Q: What does r²SCAN give for CoPtNi2Si4 (space group Pm)?
A: The mean atomic volume is 12.6 Å³/atom.

Q: What does PET-OMAD-S (machine-learned potential) give for tetragonal CHfNNb (space group P4/mmm, tetragonal)?
A: The mean atomic volume is 11.3 Å³/atom.